## La4B2O4N in Cm
TPSS results
remark: doubtful: it includes the strain energy of another functional's geometry
mixing enthalpy with respect to C2/m La4B2N5 and C2/m La4B2O5: -41.61 meV/atom